Simulation summary

At the r²SCAN level, BaSr2Mn4Hg2As4 (space group I4/mmm, #139) shows a rigidity modulus of 18 GPa and an elastic modulus of 47 GPa.